ZnEt2 adsorbed on α-cristobalite SiO2(101) with 2.4 OSiMe3 and 2.4 OH per nm², coverage 0.61 per nm², intact / CCSD(T)-corrected RPA+rSE//r2SCAN+rVV10 (remark: not checked against measurements; the cluster correction is less sure than usual; distant slab atoms move, so it may depend on the cell's size; one of several forms of this termination) / ΔE_ads (negative means binding) -0.79 eV
AlMeCl2 adsorbed on bare monoclinic ZrO2(-111), coverage 0.75 per nm², intact / r2SCAN+rVV10 (remark: not checked against measurements; counts from the monomer, though the vapour can be largely dimers) / ΔE_ads (negative means binding) -3.33 eV
NEt3 adsorbed on β-Si3N4(0001) with 6.0 NH2 and 6.0 NH per nm², coverage 0.67 per nm², intact / HSE06-D3//r2SCAN+rVV10 (remark: not checked against measurements) / ΔE_ads (negative means binding) -0.56 eV
AlMe3 adsorbed on bare CoSi2(111), ending in a Si-Co-Si trilayer, coverage 0.91 per nm², intact / r2SCAN+rVV10 (remark: not checked against measurements; counts from the monomer, though the vapour can be largely dimers; at best metastable, as a reacted form is lower in r2SCAN+rVV10) / ΔE_ads (negative means binding) -0.83 eV
acetylacetone (enol) adsorbed on Ge(100)-(2×1), with one H on each dimer atom, coverage 0.78 per nm², intact / rev-vdW-DF2//r2SCAN+rVV10 (remark: not checked against measurements) / ΔE_ads (negative means binding) -0.38 eV
MeNCH2 adsorbed on hydroxylated α-Al2O3(0001), with 15.3 bridging OH per nm², coverage 0.73 per nm², intact / rev-vdW-DF2//r2SCAN+rVV10 (remark: not checked against measurements) / ΔE_ads (negative means binding) -0.50 eV
CO adsorbed on Al-terminated θ-CuAl2(001) / r2SCAN+rVV10//rev-vdW-DF2 (remark: the same calculation in rev-vdW-DF2 missed its lab check) / binding energy to the surface (negative if bound) -0.80 eV / formation energy E_f with respect to gaseous CH4, H2O and H2 2.27 eV
MoO2F2 on Mo(110) with 23.2 preadsorbed B atoms per nm², 1.12 nm² cell / rev-vdW-DF2 (remark: this method missed its lab check on clean surfaces) / binding energy to the surface (negative if bound) -0.38 eV
N2O(ads) on Pt(111) / RPBE//rev-vdW-DF2 (remark: the same calculation in rev-vdW-DF2 missed its lab check) / binding energy to the surface (negative if bound) 0.28 eV / formation energy E_f with respect to gaseous NH3, H2O and H2 4.65 eV
WF6 adsorbed on fluorinated bixbyite In2O3(111), with 3.4 bridging F per nm², coverage 0.56 per nm², intact / r2SCAN+rVV10 (remark: not checked against measurements; at best metastable, as a reacted form is lower in r2SCAN+rVV10; a bond of the surface opens) / ΔE_ads (negative means binding) -1.66 eV
SiBr4 adsorbed on bare Co(0001), coverage 1.19 per nm², intact / vdW-DF2 (remark: the same calculation in r2SCAN+rVV10 missed its lab check; at best metastable, as a reacted form is lower in r2SCAN+rVV10) / ΔE_ads (negative means binding) -0.49 eV
MeSH adsorbed on bare monoclinic WO3(001), coverage 0.92 per nm², intact / RPBE-D3//r2SCAN+rVV10 (remark: not checked against measurements) / ΔE_ads (negative means binding) -0.87 eV
HCOOH on an initially clean (110) surface of NiAl, coverage 1.08 per nm², intact / rev-vdW-DF2 (remark: the same calculation in r2SCAN+rVV10 missed its lab check) / ΔE_ads (negative means binding) -0.74 eV
EtNH2 adsorbed on bare Si(100), with buckled dimers (p(2×2)), coverage 0.85 per nm², intact / rev-vdW-DF2//r2SCAN+rVV10 (remark: the same calculation in r2SCAN+rVV10 missed its lab check) / ΔE_ads (negative means binding) -1.81 eV
SiH4 on an a-InGaZnO4 surface with an OH density of 6.9 nm⁻², coverage 0.86 per nm², intact / r2SCAN+rVV10 (remark: not checked against measurements; one small patch, and a learned potential made the glass; the surface is metastable, as it has a lower form) / ΔE_ads (negative means binding) -0.37 eV
CO adsorbed on the silicon-terminated (021) face of the C49 polymorph of TiSi2 (a axis shortest, b axis longest) / optB88-vdW//rev-vdW-DF2 (remark: the same calculation in rev-vdW-DF2 missed its lab check) / binding energy to the surface (negative if bound) -1.09 eV / formation energy E_f with respect to gaseous CH4, H2O and H2 1.54 eV
AlMe3 adsorbed on a free monolayer of WSe2, coverage 0.66 per nm², intact / HSE06-D3//r2SCAN+rVV10 (remark: not checked against measurements; counts from the monomer, though the vapour can be largely dimers) / ΔE_ads (negative means binding) -0.83 eV
Al(CH3)2Cl(ads) on Ru(0001) / RPBE//rev-vdW-DF2 (remark: the same calculation in rev-vdW-DF2 missed its lab check; some starts fell apart, so it may be short-lived) / binding energy to the surface (negative if bound) -0.44 eV / formation energy taking Al(s), CH4(g), HCl(g) and H2(g) as the reference states -0.19 eV
HCHO adsorbed on Si-terminated NbSi2(10-12) / rev-vdW-DF2 (remark: this method missed its lab check; the surface itself rearranges) / binding energy to the surface (negative if bound) -1.91 eV / formation energy E_f with respect to gaseous CH4, H2O and H2 0.42 eV
RhCp(CO)2 adsorbed on Al/Rh-terminated RhAl(110) / RPBE//rev-vdW-DF2 (remark: the same calculation in rev-vdW-DF2 missed its lab check) / binding energy to the surface (negative if bound) -1.05 eV / formation energy taking Rh(s), CH4(g), H2O(g) and H2(g) as the reference states 9.54 eV
SiCl4 on the bare gold (111) surface, coverage 0.86 per nm², intact / rev-vdW-DF2 (remark: the same calculation in r2SCAN+rVV10 missed its lab check; the real surface's reconstruction is left out) / ΔE_ads (negative means binding) -0.41 eV
adsorbed cyclic CH2CH2CH2CHCH on the Si-terminated RhSi(011) surface (MnP structure type, lattice parameters b < a < c) / optB88-vdW//rev-vdW-DF2 (remark: the same calculation in rev-vdW-DF2 missed its lab check) / binding energy to the surface (negative if bound) -1.16 eV / formation energy relative to CH4(g) and H2(g) 3.64 eV
atomic Cl adsorbed on hydroxylated MgO(111), with 13.1 bridging OH per nm², coverage 1.09 per nm² / r2SCAN+rVV10 (remark: not checked against measurements; the gap nearly closes, so it's sensitive to the cell and method) / ΔE_ads (negative means binding) -1.36 eV / ΔE_ads relative to ½ Cl2(g) -0.05 eV
HN(CH3)2/Mo5Si3(110) (Si-terminated) / rev-vdW-DF2 (remark: this method missed its lab check) / binding energy to the surface (negative if bound) -1.10 eV / formation energy E_f with respect to gaseous CH4, NH3 and H2 0.79 eV
HCHO/Mo3Si(110) (Si-terminated) / rev-vdW-DF2 (remark: this method missed its lab check) / binding energy to the surface (negative if bound) -1.30 eV / formation energy E_f with respect to gaseous CH4, H2O and H2 1.04 eV
trisilylamine adsorbed on θ-TaN(0001), with a full layer of NH in the places of the next N, coverage 1.12 per nm², intact / rev-vdW-DF2 (remark: not checked against measurements; an idealized termination) / ΔE_ads (negative means binding) -0.49 eV
NH3 adsorbed on GaN(0001), with OH on three in four of the top Ga atoms and H2O on the rest, coverage 0.95 per nm², intact / RPA@PBEsol//r2SCAN+rVV10 (remark: not checked against measurements; the slab has an unscreened polarization field; the surface is metastable, as it has a lower form; at best metastable, as a reacted form is lower in r2SCAN+rVV10) / ΔE_ads (negative means binding) -0.42 eV
adsorbed CH4 on the Si0.5Ge0.5(100)-2×1 surface with singly H-terminated dimers (one H per dimer atom), coverage 0.82 per nm², intact / RPA+rSE@PBEsol//r2SCAN+rVV10 (remark: not checked against measurements; one random arrangement of the alloy) / ΔE_ads (negative means binding) -0.14 eV
atomic O adsorbed on bare NiSi(010), in the setting Pnma, whose b is the shortest axis, coverage 0.89 per nm² / vdW-DF2 (remark: not checked against measurements; may include a relaxation of the slab itself; the thin slab distorts; the surface is metastable, as it has a lower form; a bond of the surface opens) / ΔE_ads (negative means binding) -6.37 eV / ΔE_ads relative to ½ O2(g) -3.67 eV
O2 adsorbed on unsupported graphene, coverage 0.77 per nm², intact / RPBE-D3//r2SCAN+rVV10 (remark: not checked against measurements) / ΔE_ads (negative means binding) -0.10 eV
adsorbed C2H2 on Al/Co-terminated CoAl(110) / r2SCAN+rVV10//rev-vdW-DF2 (remark: the same calculation in rev-vdW-DF2 missed its lab check; the slab's lower magnetic state isn't used) / binding energy to the surface (negative if bound) -3.48 eV / formation energy relative to CH4(g) and H2(g) 1.43 eV
Mo(CO)6 adsorbed on bare Cu2O(111), coverage 0.81 per nm², intact / r2SCAN+rVV10 (remark: not checked against measurements; partly dissociated, with a bond stretched by over 18%; a bond of the surface opens) / ΔE_ads (negative means binding) -1.41 eV